DFT results

hybrid DFT (HSE06) run on AuCu₆Zn (space group No. 123) finished: calculated electronic band gap = 0.00 eV